{"compound": "Ge2Si", "space_group": "P3m1", "method": "PET-OMat-S (machine-learned potential)", "bulk elastic modulus [GPa]": 67}